Computed values

Task: estimate the DFT-r2SCAN result for a SrLa₄Pt₄(100) slab [I4/m] (9.5-Å-thick slab).
Answer: surface energy 0.72 J/m²

Task: estimate the DFT-PBEsol result for a PtSbAs(001) slab [P2₁3] (15.6-Å-thick slab).
Answer: surface energy 1.07 J/m²

Task: estimate the DFT-r2SCAN result for the (11-20) surface of Ta4CN3 [P-6m2] (5.9 Å film).
Answer: surface energy 3.20 J/m²

Q: What does HSEsol give for a fergusonite gadolinium tantalate(110) slab [C2/c] (14.4-Å-thick slab) (remark: doubtful: it includes the strain energy of another functional's geometry)?
A: The surface energy is 1.17 J/m².

Task: estimate the vdW-DF-cx result for a TiNb(110) slab [P4/mmm] (7.2-Å-thick slab) (remark: doubtful: it includes the strain energy of another functional's geometry).
Answer: surface energy 2.33 J/m²

Q: What does HSE12 give for the (11-20) surface of Ag6Cu [R-3] (11.2 Å film) (remark: doubtful: it includes the strain energy of another functional's geometry)?
A: The surface energy is 0.97 J/m².

Q: What does SevenNet-0 (machine-learned potential) give for a Ba₂SeTe(010) slab [Pmmn] (10.2-Å-thick slab)?
A: The surface energy is 0.20 J/m².

Q: What does HSEsol give for a CrRu₂(100) slab [C2/m] (13.9-Å-thick slab) (remark: doubtful: it includes the strain energy of another functional's geometry)?
A: The surface energy is 3.20 J/m².

Task: estimate the PET-OMAD-S (machine-learned potential) result for the (10-10) surface of Pd2AuZn6 [P-62m] (19.1 Å film).
Answer: surface energy 1.31 J/m²

Task: estimate the DFT-PBEsol result for the (110) surface of SrCaAuAl [Amm2] (9.4 Å film).
Answer: surface energy 0.69 J/m²

Q: What does EAM (force field) give for the (001) surface of Ti2Co7 [Fmmm] (17.4 Å film)?
A: The surface energy is 1.67 J/m².

Task: estimate the DFT-PBEsol result for a GaAl₄PSb₄(100) slab [Imm2] (6.4-Å-thick slab).
Answer: surface energy 0.66 J/m²

Task: estimate the DFT-r2SCAN result for the (110) surface of Cs2TaBr2I4 [C2/m] (19.3 Å film) (remark: doubtful: it includes the strain energy of another functional's geometry).
Answer: surface energy 0.07 J/m²

Task: estimate the DFT-r2SCAN result for the (11-20) surface of YZrP2 [R-3m] (13.3 Å film).
Answer: surface energy 1.60 J/m²

Q: What does DFT-r2SCAN give for a Rb₄HfTe₄(110) slab [I-42m] (5.2-Å-thick slab)?
A: The surface energy is 0.22 J/m².

Q: What does DFT (LDA) give for the (110) surface of Ag2CdSiSe2Te2 [Fmm2] (12.1 Å film) (remark: doubtful: it includes the strain energy of another functional's geometry)?
A: The surface energy is 0.56 J/m².